[PBEsol] Fe2PtNi (Pmmm): Hill-averaged Poisson ratio = 0.305, polycrystalline longitudinal elastic wave velocity vl = 5.329 km/s, polycrystalline transverse sound velocity = 2.821 km/s, Debye temperature derived from elastic moduli = 408.2 K
[r2SCAN] MgCo6Sn6 (P6/mmm): mean atomic volume = 15.8 Å3/atom
[PBE] GeSi2N4 (Cc): a-axis length = 6.577 Å, b-axis length = 9.393 Å, cell length c = 5.722 Å, density = 4.239 g/cc, average distance from each atom to its closest neighbor = 1.762 Å, conventional-cell β = 125.0 degrees
[PBE] Er10NiAl3 (P63/mmc): a-axis length = 9.384 Å, cell length c = 9.517 Å
[HSE06] SrZnOTe (Cmcm): computed band gap Eg = 1.33 eV
[PBE] HfNbO4 (I41md): mean atomic volume = 12.4 Å3/atom
[PET-OMat-S (machine-learned potential)] CoNi3Si8 (C2/m), +2% uniaxial strain along [010]: mean atomic volume = 13.2 Å3/atom
[r2SCAN] ZrTaAlC (P-3m1) (remark: doubtful: it includes the strain energy of another functional's geometry): E_f = -0.66 eV/atom
[PW91] MoSb (P-6m2): computed band gap Eg = 0.00 eV
[PBEsol] AlGaPN (Pm) (remark: doubtful): modulus of rigidity (Hill average) = 68.71 GPa, Hill-averaged Young's modulus = 173.0 GPa, Hill-averaged Poisson ratio = 0.259, calculated Vickers hardness (empirical relation) = 10.38 GPa, polycrystalline longitudinal elastic wave velocity vl = 7.323 km/s, polycrystalline transverse sound velocity = 4.175 km/s
[r2SCAN] Pb3Si (P3m1): D(E) averaged from about 0.2 eV below to about 0.2 eV above EF = 0.317 states/eV per atom
[PBE0@PBE] cubic perovskite potassium magnesium fluoride, +3.6% biaxial strain in the (001) plane: computed smallest direct gap = 9.890 eV